Simulation summary

PET-OMAD-S (machine-learned potential) gives a rock-salt ScN(110) slab (space group Fm-3m, No. 225) (d_slab = 9.6 Å) an E_surf of 2.84 J m⁻².

LDA gives a TiAg3(111) slab (space group Pm-3m, No. 221) (d_slab = 4.7 Å) (remark: doubtful: it includes the strain energy of another functional's geometry) an E_surf of 1.35 J m⁻².

PBE+D4 gives a neutral interstitial lithium atom (Li_{i}) in Ga2AlAs3 (space group P3m1, No. 156) (36-atom simulation cell, with respect to the elemental phases) (remark: doubtful: it includes the strain energy of another functional's geometry) a ΔEf of 0.04 eV.

PBE gives ScH2Cl (space group P6/mmm, No. 191) a unit-cell edge length a of 3.567 Å, a c of 4.951 Å, a crystallographic density Dx of 2.508 g cm⁻³, a mean nearest-neighbor separation of 2.164 Å and a shortest interatomic distance of 2.060 Å.